Crystal & Space group & System & Method & Lattice strain Δd/d$_0$ of the (11$\bar{2}$0) planes [%] \\
\hline
La2CoSn & R3m & -1.6% biaxial strain in the (11-20) plane & r2SCAN & 1.450 \\